DFT results

When MgCd2F6 (space group P-31m, #162) is calculated with DFT (LDA) (remark: doubtful: it relaxed to a cell whose proportions differ from the given one's by over 8%), the mean atomic volume is 12 Å³/atom.
We ran PET-MAD-S 1.6 (machine-learned potential) on In6P3AsSb2 (space group P3m1, #156) and found that its mean atomic volume is 29 Å³/atom.